According to r²SCAN, tetragonal TcTi₄B₂As in I4/mcm, no. 140 has a magnetization M of 0.0 μ_B/atom.

At the r²SCAN level, orthorhombic CuY₂RbSe₄ in Cmcm, no. 63 shows a magnetization M of 0.0 μ_B/atom.

At the HSE06 level, NaBa4CuO4(CO3)2 in I-42m shows a magnetization M of 0.0 μ_B/atom.

At the r²SCAN+rVV10 level, monoclinic PdNa₂Br₆ in C2/m, no. 12 shows a magnetization M of 0.0 μ_B/atom.